Computed values

| Compound | Space group | System | Functional | Remark | Energy of substitution [eV] |
|---|---|---|---|---|---|
| orthorhombic AgCu₄AuSn₂ | Amm2 | Zn-on-Ag substitution, 1 in 4 | HSE | doubtful: it includes the strain energy of another functional's geometry | -0.11 |
| Ni3In | P63/mmc | Au substituting for Ni, 1 in 18 | r2SCAN+rVV10 | doubtful: it includes the strain energy of another functional's geometry | 0.20 |
| monoclinic BiAs₃S₆ | P2₁/m | Sb-on-S substitution (site 1 of 6), 1 in 24 | rev-vdW-DF2 | doubtful: it includes the strain energy of another functional's geometry | 1.13 |
| Y4Ni2SnGe4 | P-1 | Ga substituting for Ge (8-fold site), 1 in 12 | GGA-PBEsol | - | 0.24 |
| Ta4Nb4AsP7 | Cm | Hf substituting for Ta (site 2 of 4), 1 in 8 | WC | doubtful: it includes the strain energy of another functional's geometry | -0.32 |
| columbite TiO₂ | - | Y-on-Ti substitution, 1 in 8 | optB88-vdW | doubtful: it includes the strain energy of another functional's geometry | 1.48 |
| tetragonal YIrAl₄Si₂ | P4/mmm | Ge-on-Al substitution, 1 in 16 | PET-OMat-S (machine-learned potential) | - | 0.83 |
| triclinic La₂W₂O₉ | P-1 | S-on-O substitution (site 7 of 9), 1 in 18 | LDA | doubtful: it includes the strain energy of another functional's geometry | 4.42 |
| 4H-Ag | - | substitutional Bi dopant (site 1 of 2), 1 in 48 | r2SCAN+SOC | doubtful: it includes the strain energy of another functional's geometry | 0.67 |
| rhombohedral Sb₃Se₄ | R-3m | P-on-Se substitution (3-fold site), 1 in 16 | r²SCAN | doubtful: it includes the strain energy of another functional's geometry | 0.20 |
| 1T''-NbTe₂ | - | Cd-on-Nb substitution (site 2 of 2), 1 in 9 | SOGGA | doubtful: it includes the strain energy of another functional's geometry | 2.15 |
| ZrMo2ReS8 | Pmm2 | Bi substituting for Mo (site 2 of 2), 1 in 4 | vdW-DF-cx | doubtful: it includes the strain energy of another functional's geometry | 4.39 |
| K2Na2SeTe | P4mm | Rb substituting for Na, 1 in 8 | r2SCAN+D4+SOC | - | 0.75 |
| 6R-TaS₂ | - | Sn-on-Ta substitution (site 2 of 2), 1 in 8 | PET-MAD-S 1.6 (machine-learned potential) | doubtful: it includes the strain energy of another functional's geometry | 3.60 |
| tetragonal MgTiRh₄Zn₂ | P4/mmm | Al-on-Zn substitution (site 1 of 2), 1 in 8 | r2SCAN+SOC | - | -1.75 |
| rhombohedral W₃Mo₃RuIr | R3 | Pt-on-Ir substitution, 1 in 4 | PET-OMat-S (machine-learned potential) | - | 0.07 |
| tetragonal ordered Ba₀.₅Ca₀.₅Te₂ | P4/nbm | Sc-on-Ca substitution, 1 in 8 | r²SCAN | - | 1.30 |
| CsCl-type CsAu | - | Cu-on-Au substitution, 1 in 16 | PET-MAD-S 1.6 (machine-learned potential) | - | 1.73 |
| α-Sr₂VO₄ | I4/mmm | Gd-on-vanadium substitution, 1 in 5 | GGA-PBEsol | - | 0.07 |
| tetragonal PdO | P42/mmc | P substituting for O, 1 in 16 | r2SCAN+D3(BJ)-ATM | - | 0.99 |
| monoclinic Ta₅Mo₃ | C2/m | Zr-on-Ta substitution (site 3 of 3), 1 in 15 | r²SCAN | - | 0.65 |
| cubic Ti₆Ir₇Al₁₆ | Fm-3m | Cd-on-Al substitution (13-fold site), 1 in 16 | HSE | - | 2.03 |
| In2Al5As5Sb2 | Cm | Sn substituting for In (site 2 of 2), 1 in 6 | HSE | doubtful: it includes the strain energy of another functional's geometry | 1.50 |
| trigonal TiPtTe₄ | P-3m1 | Bi-on-Te substitution (next to 3 Ti), 1 in 16 | BEEF-vdW | - | 1.06 |
| 1T-TiSe₂ | P-3m1 | As-on-Ti substitution, 1 in 9 | rVV10 | - | 3.36 |
| hexagonal ZrPt₃Al₂ | P6₃/mmc | Ni-on-Al substitution, 1 in 12 | LDA | doubtful: it includes the strain energy of another functional's geometry | 1.49 |
| monoclinic ordered In₀.₅Al₀.₅P₀.₃₇₅As₀.₆₂₅ | Cm | Cd-on-In substitution (site 2 of 4), 1 in 8 | GGA-PBEsol | - | 0.72 |
| hexagonal Hf₄ZnInN₂ | P-6m2 | Ni-on-Zn substitution, 1 in 4 | N12 | doubtful: it includes the strain energy of another functional's geometry | 0.40 |
| tetragonal TiPd₁₂Sn₃ | P4/mmm | Ga-on-Sn substitution (site 2 of 2), 1 in 6 | GGA-PBEsol | - | 0.15 |
| rhombohedral La₂PtAl | R3m | Ga-on-Al substitution, 1 in 8 | r2SCAN+SOC | doubtful: it includes the strain energy of another functional's geometry | -0.22 |
| Sr5Pb3F | Fmmm | N substituting for F, 1 in 4 | SevenNet-0 (machine-learned potential) | - | 4.99 |
| monoclinic ordered Sn₀.₅Ge₀.₅S₀.₃₇₅Se₀.₆₂₅ | Pm | P-on-S substitution (site 2 of 3), 1 in 6 | HSE | doubtful: it includes the strain energy of another functional's geometry | 1.54 |